LAK on r2SCAN geometries run on gallium zinc oxide (amorphous, 1 Ga per 2 Zn), Zn atom (bonded to 4 O at 1.91 to 2.11 Å) (the lower in coupling of 2 such), defect-free, melt-quenched sample 5 (remark: such values missed their lab check; a learned potential made the glass) finished: ⁶⁷Zn quadrupole coupling constant (C_Q) = -18.7 MHz
r2SCAN with semicore states run on non-crystalline In–Ga–Zn oxide with [In]:[Ga]:[Zn] = 1:3:6, Zn atom (bonded to 4 O at 1.95 to 2.01 Å), defect-free, melt-quenched sample 6 (remark: such values missed their lab check; a learned potential made the glass) finished: ⁶⁷Zn quadrupole coupling constant (C_Q) = -10.1 MHz
HSE06 on r2SCAN geometries run on gallium zinc oxide (amorphous, 1 Ga per 5 Zn), Zn atom (bonded to 4 O; 3.64 Å from the defect) at an O vacancy with one H 2.6 Å away (charge -1; as H on metal; the missing O was bonded to 1 Ga and 2 Zn; the metals nearest to the vacant site are Zn at 1.4 Å, Zn at 1.5 Å, Zn at 1.8 Å, Ga at 2.5 Å and Zn at 2.9 Å) (remark: such values missed their lab check; a learned potential made the glass; it may ionize in a larger cell; metals trap two of the electrons, and in HSE06 such forms are almost never as stable as charge +1) finished: ⁶⁷Zn quadrupole coupling constant (C_Q) = 29.4 MHz
HSE06 on r2SCAN geometries run on indium zinc oxide (amorphous, 1 In per 5 Zn), Zn atom (bonded to 4 O; 2.32 Å from the defect) at two interstitial H from a split H2 (charge 0; as one H on metal and a hydroxyl; the metals nearest to either H are Zn at 1.7 Å, Zn at 1.7 Å, Zn at 2.3 Å, Zn at 2.4 Å and Zn at 2.6 Å) (remark: such values missed their lab check; a learned potential made the glass) finished: ⁶⁷Zn quadrupole coupling constant (C_Q) = -16.3 MHz